Computed values

When interstitial K (K<sub>i</sub>) diffusion in beta-gallium sesquioxide (space group #12) (path: the lowest for long-range travel along one line, charge +1) is calculated with hybrid DFT (HSE06) (remark: a rival form or path lies close; not checked against measurements), the pressure derivative of the migration barrier, dE_m/dP is -1.1 Å^3, the strain derivative of the migration barrier for biaxial strain in the (001) plane (tensile positive) is -214 meV/% and the strain derivative of the migration barrier for uniaxial stress along [100] (tensile strain positive) is -85 meV/%.
When surface decomposition of HCN* to CN* + H* on the Si termination of NbSi<sub>2</sub>(10-12) is calculated with optB88-vdW//rev-vdW-DF2 (remark: the same calculation in rev-vdW-DF2 missed its lab check; the surface itself rearranges; the barrier may be far too high, as the path may not begin at the reactant's lowest pose), the E<sub>a</sub> from the adsorbed reactant is 1.18 eV and the transition-state energy referenced to the vapour-phase reactant is -0.94 eV.
When the reaction OctSH → C8H17S* + H* (OctSH = 1-octanethiol) on pristine W(110) (surface cell area 1.48 nm²) is calculated with r2SCAN+rVV10 (remark: this method missed its lab check on barriers; crowded by its periodic images), the reaction barrier from the adsorbed state is 0.36 eV and the transition-state energy referenced to the reactants at infinite separation is -2.25 eV.
When the gas-phase dissociative ionization e⁻ + PdCp(allyl) → PdCp + allyl⁺ + 2 e⁻ is calculated with r2SCAN-D4//ωB97X-D3(BJ) (remark: not checked against measurements; a structure keeps a stray imaginary mode), the E<sub>th</sub> (thermochemical, 0 K) is 11.41 eV.
When one Ne atom in hydrogenated amorphous silicon carbonitride (SiCN:H) with 39% H (modelled as Si36N22C28H54) is calculated with transition-state theory on rev-vdW-DF2 on r2SCAN+rVV10 geometries (remark: not checked against measurements; the glass is a bond-switching model; uncertain by an order of magnitude or more; a real film may be far more permeable), the log10 permeability in mol/(m s Pa) at 25 °C (dilute-gas limit, median of 5 cells) is -17.3, the log10 permeability in mol/(m s Pa) at 200 °C (dilute-gas limit, median of 5 cells) is -15.9 and the log10 permeability in mol/(m s Pa) at 400 °C (dilute-gas limit, median of 5 cells) is -15.2.
We ran DFT (r2SCAN) on interstitial Mo (Mo<sub>i</sub>) diffusion in WSi<sub>2</sub> (tungsten silicide) (space group #139) (remark: not checked against measurements) and found that its in-plane migration barrier, (001) plane is 1.51 eV and its upper bound on the 3D migration barrier is 2.69 eV.
When HNEt2 adsorbed on bare Mo(110) (non-dissociative adsorption, θ = 0.89 nm⁻²) is calculated with rev-vdW-DF2 (remark: the same calculation in r2SCAN+rVV10 missed its lab check), the E<sub>slab</sub>+ads − E<sub>slab</sub> − E<sub>ads</sub>,free is -1.34 eV.
We ran r2SCAN with half a core hole on the mean spectrum of 8 random O atoms in a-InGaZnO<sub>4</sub> at a low density of 4.75 g/cm³ (defect-free, melt-quenched sample 4, broadened by 1 eV, energy scale aligned to the experimental peak of ZnO) (remark: such values missed their lab check; a learned potential made the glass) and found that its rising-edge energy at 0.25 Mb in the O K-edge absorption spectrum is 531.65 eV, its O K-edge XAS centroid (528–548 eV) is 538.86 eV, its E<sub>peak</sub> (O K-edge XAS, peak 1 of 2) is 534.5 eV and its absorption peak position E<sub>peak</sub> at the O K edge (peak 2 of 2) is 536.8 eV.
When the gas-phase dissociation tBuCl → CH3CClCH3 + CH3 (parent molecule: tert-butyl chloride) is calculated with B2GP-PLYP-D3(BJ)//ωB97X-D3(BJ) (remark: not checked against measurements), the energy required to break the bond at T = 0 K is 3.58 eV.
We ran RPBE//rev-vdW-DF2 on SiIN(CH<sub>3</sub>)<sub>2</sub>_ad → SiN(CH<sub>3</sub>)<sub>2</sub>_ad + I_ad on TiSi<sub>2</sub>(021) (C49 phase, Si termination, axes b > c > a) and found that its E<sub>a</sub> from the adsorbed reactant is 0.14 eV.
When aqueous-phase Si–F bond breaking induced by the OH⁻ ion in Si(SiH<sub>3</sub>)<sub>3</sub>–F (model cluster for halogen-etched silicon) (2 additional explicit H₂O, etchant at 1 mol L⁻¹, associative reaction path) is calculated with B3LYP-D4/C-PCM (remark: this method missed its lab check; rough, as its top isn't a saddle), the ΔG at 25 °C from the lower to the upper of the two points defining the ωB97M-V barrier is 34.4 kJ mol⁻¹.
We ran ωB97M(2)//PBE0-D3(BJ) on the gas-phase reaction [MoH5]2 → 2 MoH5 (remark: not checked against measurements; far from the other functionals) and found that its ΔH<sub>diss</sub>(298 K) is 371.4 kJ mol⁻¹.
We ran RPBE + harmonic transition-state theory on rescaled rev-vdW-DF2 geometries and vibrations on outward N diffusion at Al(111) (θ_N = 2.0 nm⁻², IS: lowest subsurface minimum at depth ≤ 2.15 Å, FS: lowest on-surface minimum) (remark: a lower route may have been missed) and found that its log10 k (k in s⁻¹) at 200 °C is 2.7, its log10 k (k in s⁻¹) at 300 °C is 4.5 and its log10 k (k in s⁻¹) at 400 °C is 5.8.
We ran hybrid DFT (HSE06) on a Be atom occupying a Ga lattice site in CuAu-I GaAlAs<sub>2</sub> (ordered alloy, elemental reference states for all atomic chemical potentials) (remark: not checked against measurements) and found that its formation energy with the Fermi level at midgap is 0.42 eV, its stable charge state q at midgap E<sub>F</sub> is -1 e and its formation energy in the -1 charge state with the Fermi level at the valence band maximum is 1.34 eV.
We ran HSE06 on r2SCAN geometries on an O atom (bonded to 2 In and 2 Ga at 1.92 to 2.26 Å) in indium gallium oxide (amorphous, 2 In per 1 Ga) (pristine structure from quench run 2) (remark: such values missed their lab check; a learned potential made the glass) and found that its ¹⁷O QCC (C_Q) is 1.83 MHz.
We ran DFT (r2SCAN) on an O atom (neighbours Ga at 1.96 Å (which has 5 O), In at 2.05 Å (5 O), In at 2.09 Å (6 O)) in amorphous indium gallium zinc oxide with an atomic ratio of In:Ga:Zn = 2:3:1 (pristine structure from quench run 2) (remark: not checked against measurements; a learned potential made the glass) and found that its O 1s binding energy shift in the initial-state approximation, relative to the O mean in the pristine film is -0.67 eV.
When the removal of one surface atom as CuO(g) on copper (111) surface, bare before adsorption, with 4.6 × 10¹⁴ O atoms/cm² adsorbed (0.66 nm² supercell) is calculated with rev-vdW-DF2//r2SCAN+rVV10 (remark: not checked against measurements; an upper bound), the energy of removal at the most favourable site found, using surface ligands where any are needed is 5.16 eV.
When Ir(111) with adsorbed CH<sub>3</sub>C(CH<sub>2</sub>)OH is calculated with RPBE//rev-vdW-DF2 (remark: the same calculation in rev-vdW-DF2 missed its lab check), the chemisorption or physisorption energy (negative if bound) is -0.30 eV and the formation energy referenced to gas-phase CH<sub>4</sub>, H<sub>2</sub>O and H<sub>2</sub> is 3.42 eV.
When an O atom (bonded to 4 Zn; 3.89 Å from the defect) at interstitial H (charge -1; as H on metal; nearest metals In at 1.8 Å, Ga at 2.4 Å, Zn at 2.6 Å, Zn at 2.7 Å and Ga at 3.3 Å) in amorphous indium gallium zinc oxide with an atomic ratio of In:Ga:Zn = 1:1:4 is calculated with DFT (r2SCAN) (remark: such values missed their lab check; a learned potential made the glass; usually not the lowest form at this charge), the ¹⁷O QCC (C_Q) is 2.33 MHz and the asymmetry parameter of the nuclear quadrupole interaction is 0.75.
When the band of the rock of SiH2 bonded to C and Ge (mixed with the rock of CH3 bonded to Si; one mode per cell) at the reacting site after the step SiH3CH3(g) → SiH2CH3* + H* (at neighbouring atoms of two dimers in one row (bare Ge and bare Ge)) on clean, 2×1-reconstructed (001) face of silicon (2.4 nm² surface cell) is calculated with r2SCAN+rVV10 (remark: the product may have lower forms), the ω<sub>harm</sub> is 449 cm^-1 and the harmonic wavenumber with deuterium substituted for hydrogen is 335 cm^-1.
When solid Ti(C5Me5)(C6H13N2)(Me)2 (C6H13N2 has SMILES CCN=C(C)[N-]CC) (molecular crystal, space group P212121, 4 formula units per primitive cell, hypothetical packing copied from the Hf analogue) is calculated with rev-vdW-DF2, the mass per unit volume is 1.161 g/cm^3, the shortest lattice parameter is 8.060 Å, the intermediate lattice parameter is 14.866 Å and the longest lattice parameter is 15.585 Å.
When the reaction Ge2H6 → GeH3* + GeH3* on Ge(100)-(2×1), with one H on each dimer atom (1.28 nm² cell) is calculated with optB88-vdW//r2SCAN+rVV10 (remark: not checked against measurements), the adsorbed-product state energy with respect to the isolated reactants is -0.37 eV.
We ran ωB97M-V/SMD//B3LYP-D4 on the aqueous oxidation of the Si-As bond of SiH2(OH)-AsH2 (a cluster model of arsenic-doped silicon) by HO2⁻ (3 further explicit waters, etchant at 1 mol/L, multistep oxidation) (remark: this method missed its lab check) and found that its Gibbs free energy of the reactant complex relative to the separated reactants at 25 °C is -10.8 kJ mol⁻¹, its G<sub>rel</sub> of the 1st TS (forming Si–O bond, 25 °C, zero at separated reactants) is 23.2 kJ mol⁻¹, its ΔG<sub>IM</sub> relative to the sum of the isolated reactants (adduct intermediate, T = 25 °C) is -4.7 kJ mol⁻¹, its ΔG(isolated reactants → TS2) at 25 °C (As-O formation, Si-As and O-O cleavage and H transfer in TS2) is 26.5 kJ mol⁻¹ and its ΔG of the product complex vs. separated reactants (25 °C) is -386.9 kJ mol⁻¹.
When (benzene)(1,3-cyclohexadiene)ruthenium adsorbed on a full inhibitor layer of acetic acid (bound by AcOH + OH* → C2H3O2* + H2O; 0.7 per nm²) on methylated amorphous SiO2 (a model of SiOCH), with 2.8 Si-CH3 and 1.4 OH per nm² (1.45 nm² cell) is calculated with transition-state theory on ωB97M-V//r2SCAN+rVV10 (remark: not checked against measurements; one patch of a glass that a learned potential made; the slab may have a lower form; with estimated vibrations), the log10[k<sub>des</sub>,mol (s⁻¹)] at 150 °C is 11.1 and the log10[k<sub>des</sub>,mol (s⁻¹)] at 250 °C is 12.4.